the learned potential PET-MAD (on structures that it relaxed and DFT didn't) run on sodium hexafluorostannate (Na2SnF6) (No. 136), ion: Na, by: vacancy finished: Em for Na vacancy migration (ML potential) = 0.52 eV, ML-potential V_Na diffusion barrier E_mig for transport in all three directions = 0.56 eV